Task: estimate the HSEsol result for PdSe (space group #135).
Answer: unit-cell parameter a 11.516 Å and unit-cell parameter c 6.987 Å
Experiment gives it a = 11.565, c = 6.998 Å.